When the Si–Si complex (Si_Al–Si_Al) in theta-Al2O3 in C2/m (most stable geometry for each charge state) is calculated with r2SCAN (remark: not checked against measurements), the Ω_rel for q = -2 with E_F at the valence-band maximum is 15.7 Å3, the relaxation volume ΔV_rel of the -2 charge state, Fermi energy at the conduction band edge is 1.4 Å3, the rate of change of the formation energy with equibiaxial tensile strain in (001), charge -2, Fermi level at the top of the valence band is -182 meV/% and the dE_f/dε (uniaxial stress ∥ [100], tensile ε > 0, q = -2, E_F = E_VBM) is -70 meV/%. When the S–vacancy complex (S_C–V_C) in 4H-SiC (most stable geometry for each charge state) is calculated with HSE06 (remark: not checked against measurements), the Ω_rel at q = 0 is 7.9 Å3, the slope of the defect formation energy versus biaxial strain in the (001) plane (tensile positive) for charge state 0 is -127 meV/%, the rate of change of the formation energy with uniaxial-stress tensile strain along [100], q = 0, lowest value over orientations is -172 meV/% and the strain derivative of the defect formation energy for uniaxial stress along [100] (tensile strain positive), charge state 0, maximum over defect orientations is 64 meV/%. We ran HSE06 on the Sn–vacancy complex (Sn_Al–V_Al) in B3 AlAs (in the energetically most favorable arrangement on its migration route) (remark: a rival form or path lies close; not checked against measurements) and found that its Ω_rel for q = -2 with E_F at the valence-band maximum is -3.4 Å3 and its relaxation volume ΔV_rel of the -2 charge state, Fermi energy at the conduction band edge is 3.5 Å3. We ran HSE06 on vanadium replacing Ga in 3C-GaP (most stable geometry for each charge state) (remark: not checked against measurements) and found that its Ω_rel at q = 0 is 2.2 Å3, its slope of the defect formation energy versus biaxial strain in the (001) plane (tensile positive) for charge state 0 is -14 meV/% and its formation energy change per unit tensile strain under [110] uniaxial stress, defect charge 0 is -7 meV/%. We ran HSE06 on the In–Zn complex (In_Si–Zn_Si) in diamond cubic Si in Fd-3m (most stable geometry for each charge state) and found that its Ω_rel for q = -1 with E_F at the valence-band maximum is 14.1 Å3, its relaxation volume ΔV_rel of the -1 charge state, Fermi energy at the conduction band edge is 17.0 Å3, its rate of change of the formation energy with equibiaxial tensile strain in (001), charge -1, Fermi level at the top of the valence band is -109 meV/%, its rate of change of the formation energy with uniaxial-stress tensile strain along [110], q = -1, Fermi energy at the valence band edge, lowest value over orientations is -105 meV/% and its maximum strain derivative of the defect formation energy over orientations, uniaxial tension along [110], charge state -1, Fermi level at the VBM is 3 meV/%. We ran r2SCAN on an interstitial O atom (O_i) in Ti3SiC2 in P6_3/mmc (additional low-energy O_i geometry, neighbours Si ×3 and Ti ×2, nearest pristine-lattice Si site at 1.77 Å) (remark: rough, from a coarse k-mesh) and found that its relaxation volume is 4.5 Å3. When W on Hf's site next to a vacancy of O in HfZrO4 in Pc (an ordered alloy, in its lowest form at each charge) is calculated with r2SCAN (remark: the spin is unsure; not checked against measurements), the Ω_rel for q = +2 with E_F at the valence-band maximum is -5.4 Å3, the relaxation volume ΔV_rel of the +2 charge state, Fermi energy at the conduction band edge is -1.2 Å3, the rate of change of the formation energy with equibiaxial tensile strain in (001), charge +2, Fermi level at the top of the valence band is 35 meV/% and the dE_f/dε (uniaxial stress ∥ [100], tensile ε > 0, q = +2, E_F = E_VBM) is -34 meV/%. When Au replacing Ga (Au_Ga) in zinc-blende GaAs in F-43m (most stable geometry for each charge state) is calculated with r2SCAN, the Ω_rel for q = -1 with E_F at the valence-band maximum is 4.3 Å3, the relaxation volume ΔV_rel of the -1 charge state, Fermi energy at the conduction band edge is -13.5 Å3, the minimum dE_f/dε over defect orientations for biaxial tensile strain in the (001) plane, q = -1, E_F at the VBM is -87 meV/%, the upper bound over defect orientations of the formation energy change per unit tensile biaxial strain in the (001) plane, charge -1, Fermi level at VBM is 10 meV/%, the rate of change of the formation energy with uniaxial-stress tensile strain along [110], q = -1, Fermi energy at the valence band edge, lowest value over orientations is -43 meV/% and the maximum strain derivative of the defect formation energy over orientations, uniaxial tension along [110], charge state -1, Fermi level at the VBM is 5 meV/%.